{"formula": "Pm-3m ScF3(100) on Cmcm DyCl3(001)", "xc": "r2SCAN+rVV10 with HSE06 band edges", "remark": "4f levels left out", "VBO (ScF3 relative to DyCl3) [eV]": -3.27, "CBO (ScF3 relative to DyCl3) [eV]": 0.738}
{"formula": "tetragonal AuI(001)/monoclinic Ga2O3(100) junction", "xc": "r2SCAN+rVV10 with HSE06 band edges", "VBO (AuI relative to Ga2O3) [eV]": 2.87, "CBO (AuI relative to Ga2O3) [eV]": 0.802}
{"formula": "hexagonal CdS(10-10)/orthorhombic AgCd2GaS4(010) junction", "xc": "r2SCAN+rVV10 with HSE06 band edges", "VBO (CdS relative to AgCd2GaS4) [eV]": -0.260, "CBO (CdS relative to AgCd2GaS4) [eV]": -0.295}
{"formula": "tetragonal Bi2O2Se(112)/orthorhombic Ca2GeO4(100) junction", "xc": "r2SCAN+rVV10 with HSE06 band edges", "VBO (Bi2O2Se relative to Ca2GeO4) [eV]": 1.97, "CBO (Bi2O2Se relative to Ca2GeO4) [eV]": -2.53}
{"formula": "trigonal AlAsO4(0001)/rhombohedral Al2O3(0001) junction, coincidence cell 2", "xc": "r2SCAN+rVV10 with HSE06 band edges", "VBO (AlAsO4 relative to Al2O3) [eV]": -1.16, "CBO (AlAsO4 relative to Al2O3) [eV]": -3.12}
{"formula": "hexagonal Si3N4(10-10)/monoclinic Ba2Bi2O5(10-1) junction, coincidence cell 2", "xc": "r2SCAN+rVV10 with HSE06 band edges", "VBO (Si3N4 relative to Ba2Bi2O5) [eV]": 0.603, "CBO (Si3N4 relative to Ba2Bi2O5) [eV]": 3.67}
{"formula": "orthorhombic PdSe2(001)/trigonal CaMg2Bi2(0001) junction", "xc": "r2SCAN+rVV10 with HSE06 band edges", "VBO (PdSe2 relative to CaMg2Bi2) [eV]": -1.06}
{"formula": "cubic GaP(110)/rhombohedral BiI3(01-12) junction, coincidence cell 3", "xc": "r2SCAN+rVV10 with HSE06 band edges", "VBO (GaP relative to BiI3) [eV]": 1.14, "CBO (GaP relative to BiI3) [eV]": 1.35}